With transition-state theory on ωB97M-V//r2SCAN+rVV10, we obtain for the reaction O-H* + MoO2Cl2 → O-MoO2Cl* + HCl at a full inhibitor layer of trimethoxy(phenyl)silane (bound by SiPh(OMe)3 + H* → SiC8H11O2* + CH4O; 2.1 per nm²), less one molecule per cell, on a-SiO2 slab with 4.1 surface OH per nm² (A = 1.45 nm², P = 10 Pa) (remark: not checked against measurements; one patch of a glass that a learned potential made; the reference layer relaxed to a lower form; the slab has a lower form; with estimated vibrations) a log₁₀ of the net reaction rate per surface site (s⁻¹) at 250 °C, side reactions ignored of 0.9, a log₁₀ of the net reaction rate per surface site (s⁻¹) at 400 °C, side reactions ignored of 0.6 and a log₁₀ of the net reaction rate per surface site (s⁻¹) at 550 °C, side reactions ignored of 0.4.